{"compound": "H-capped 4H-SiC(000-1) with 9.2 H per nm² swapped for Cl (one H on every top C before exchange)", "system": "surface unit cell of 0.98 nm²", "method": "r2SCAN+rVV10", "remark": "a rebuilt layer, which a real surface needn't reach; from a provisional projection; on the hexagonally stacked one of this polytype's two terraces", "initial mean ICOHP of intact Si–C backbonds, surface Si later bonded to 1 added Cl [eV]": -7.27, "avg. ICOHP (Si–C back bonds, intact), after modification, surface Si bound to 1 added Cl [eV]": -7.05}